crystal	case	method	remark	result
α-quartz SiO2(0001) with 9.7 geminal silanols per nm²	band of the torsion of OH bonded to Si (one mode per cell) at the reacting site after the step O-H* + SiMe3(NMe2) → O-SiMe3* + HNMe2, 1.4 nm² cell	PBEsol	not checked against measurements; the product may have lower forms; less sure, as it couples to atoms that were held	surface-normal component of the infrared intensity per cell 6.1 km/mol
clean Si(001)-2×1	band of the twist of GeH2 bonded to two Ge (one mode per cell) at the reacting site after the step Ge2H6(g) → Ge2H5* + H* (at the two atoms of one dimer (bare Si and bare Ge)), 2.4 nm² cell	rev-vdW-DF2	not checked against measurements; the product may have lower forms	surface-normal component of the infrared intensity per cell 0.4 km/mol
amorphous Si3N4 with 4.3 NH2/nm² and 4.3 NH/nm²	band of the umbrella of CH3 bonded to Si (3 modes per cell) at the reacting site after the step N-H* + SiMe3(NMe2) → N-SiMe3* + HNMe2, computational cell 1.2 nm² in area	PBEsol	not checked against measurements; one small patch, and a learned potential made the glass; the product may have lower forms; rough, from few k-points	in-plane infrared intensity Ix + Iy per cell 92 km/mol